{"formula": "NaSr3Ti4O12", "sg": "Im-3m", "xc": "r2SCAN", "bulk modulus [GPa]": 183}
{"formula": "Be2Al3PN6", "sg": "P31m", "xc": "r2SCAN", "bulk modulus [GPa]": 210}
{"formula": "Cs12LiAg5BiTa5Te20Se4", "sg": "F222", "xc": "r2SCAN+rVV10", "bulk modulus [GPa]": 15}
{"formula": "Ge3N4", "sg": "P31c", "xc": "r2SCAN+rVV10", "bulk modulus [GPa]": 187, "experiment": "bulk modulus 178 GPa (α)"}
{"formula": "TlCdB5O10", "sg": "P2_1/c", "xc": "r2SCAN", "bulk modulus [GPa]": 119}
{"formula": "CsAgTeS3", "sg": "P2_1/c", "xc": "r2SCAN+rVV10", "bulk modulus [GPa]": 20}
{"formula": "LuNiAs", "sg": "Pnma", "xc": "r2SCAN", "bulk modulus [GPa]": 130}
{"formula": "ScNb3O6", "sg": "P6_3/mcm", "xc": "r2SCAN", "bulk modulus [GPa]": 177}
{"formula": "half-Heusler ThPtSn", "xc": "r2SCAN+rVV10", "bulk modulus [GPa]": 121}
{"formula": "Sc2MoSi2", "sg": "Immm", "xc": "r2SCAN", "bulk modulus [GPa]": 126}
{"formula": "MgHfZr2N4", "sg": "I4/mmm", "xc": "r2SCAN", "bulk modulus [GPa]": 244}
{"formula": "SiO2", "sg": "C2", "xc": "r2SCAN+rVV10", "bulk modulus [GPa]": 16, "experiment": "SiO2 (amorphous): bulk modulus 36.9 GPa"}
{"formula": "Y7BeIr16O48", "sg": "P31m", "xc": "r2SCAN", "bulk modulus [GPa]": 144}
{"formula": "NiHg3", "sg": "Cmme", "xc": "r2SCAN", "bulk modulus [GPa]": 74}
{"formula": "BaPtO3", "sg": "P63cm", "xc": "r2SCAN", "bulk modulus [GPa]": 78}
{"formula": "Hf9Ta7N24", "sg": "R3", "xc": "r2SCAN", "bulk modulus [GPa]": 258}
{"formula": "Ca3YSn8P8", "sg": "R-3m", "xc": "r2SCAN", "bulk modulus [GPa]": 47}
{"formula": "Ge5NbOF15", "sg": "P1", "xc": "r2SCAN+rVV10", "bulk modulus [GPa]": 27}
{"formula": "Fr3SbTe3", "sg": "Pnma", "xc": "r2SCAN+D4", "bulk modulus [GPa]": 9}
{"formula": "LaPd5", "sg": "P6/mmm", "xc": "PBEsol", "bulk modulus [GPa]": 150}
{"formula": "Mo4Be3B5", "sg": "P6_3/mmc", "xc": "LDA", "bulk modulus [GPa]": 293}
{"formula": "AcRhSi3", "sg": "C2/m", "xc": "r2SCAN", "bulk modulus [GPa]": 112}
{"formula": "BeV2O6", "sg": "P-1", "xc": "r2SCAN+U", "bulk modulus [GPa]": 28}
{"formula": "AlNbTe2I5", "sg": "C2/m", "xc": "r2SCAN+rVV10", "bulk modulus [GPa]": 13}
{"formula": "Ba2Ga2Se5", "sg": "Pbca", "xc": "r2SCAN+rVV10", "bulk modulus [GPa]": 37}
{"formula": "RhPtAs4", "sg": "P21/c", "xc": "r2SCAN", "bulk modulus [GPa]": 148}
{"formula": "SrPdO3", "sg": "P6_3cm", "xc": "r2SCAN+rVV10", "bulk modulus [GPa]": 91}
{"formula": "Sc2TeSe2", "sg": "Fddd", "xc": "r2SCAN+rVV10", "bulk modulus [GPa]": 51}
{"formula": "NaCaIr2O6", "sg": "Pmmn", "xc": "r2SCAN", "bulk modulus [GPa]": 129}
{"formula": "Rb4Sr4BiV3O16", "sg": "P-1", "xc": "r2SCAN", "bulk modulus [GPa]": 50}
{"formula": "Sc6Ni5", "sg": "Immm", "xc": "r2SCAN", "bulk modulus [GPa]": 99}
{"formula": "Ru3IrB4", "sg": "P-6m2", "xc": "r2SCAN", "bulk modulus [GPa]": 327}